Calculated properties

- Hg2Zn5O7 (space group I-4m2): GGA-PBEsol lowest optical phonon at the zone centre (negative if imaginary) -33.01 cm⁻¹